| Crystal | Case | Method | Remark | Result |
|---|---|---|---|---|
| gaseous CoCl3 | - | PBE0-D3(BJ) | - | Co-Cl distance (centre to ligand) 2.083 Å; intrinsic atomic orbital charge on the central Co 1.36 e; Bader charge on the central Co 1.36 e |
| gas-phase ligand exchange CoCp2 + AlCl3 → CoCpCl + AlCpCl2 | - | ωB97X-D3(BJ) | - | Co-Cl distance (new bond in the first product) 2.13 Å; Co-Cl Mayer bond order (new bond in the first product) 1.04; Hirshfeld charge on the Co in the first product 0.32 e; Al-C distance (new bond in the second product) 2.19 Å; Al-C Mayer bond order (new bond in the second product) 2.18; Hirshfeld charge on the Al in the second product 0.46 e |
| gaseous CoCl2(SMe2) | name: dichloro(dimethyl sulfide)cobalt | ωB97X-D3(BJ) | - | Co-Cl distance (center to ligand) 2.161 Å; Co-S distance 2.374 Å; Cl-Co-Cl angle 152 degrees; smallest Cl-Co-S angle 102 degrees; largest Cl-Co-S angle 106 degrees |
| product-side complex in the gas-phase protolytic ligand exchange CoCl2 + HI → CoClI + HCl | quartet | ωB97X-D3(BJ) | - | Co-Cl distance (bond that the reaction breaks) 2.50 Å; Co-Cl Mayer bond order (bond that the reaction breaks) 0.35; H-I distance (bond that the reaction breaks) 4.84 Å; H-I Mayer bond order (bond that the reaction breaks) 0.00; Co-I distance (bond that the reaction forms) 2.44 Å; Co-I Mayer bond order (bond that the reaction forms) 1.16 |
| gaseous CoCl | name: cobalt monochloride | ωB97X-D3(BJ) | - | Co-Cl distance 2.103 Å |
| reactant complex of the gas-phase abstraction Co(tmeda)Cl2 + CH3 → Co(tmeda)Cl + CH3Cl | triplet; tmeda: tetramethylethylenediamine | ωB97X-D3(BJ) | spin-contaminated | Co-Cl distance (bond that the reaction breaks) 2.22 Å; Co-Cl Mayer bond order (bond that the reaction breaks) 0.87; C-Cl distance (bond that the reaction forms) 2.93 Å; C-Cl Mayer bond order (bond that the reaction forms) 0.00 |